Sn2Pb2GeSTe4 [Imm2] was studied in hybrid DFT (HSE06) (remark: doubtful: it includes the strain energy of another functional's geometry), where its ΔE_mix vs. Cm Sn2Ge3STe4 and Cm Sn2Pb3STe4 equals -10.92 meV per atom.
Sn2PbGe2STe4 [P1] was studied in DFT (LDA), where its ΔE_mix vs. Cm Sn2Ge3STe4 and Cm Sn2Pb3STe4 equals 0.165 meV per atom.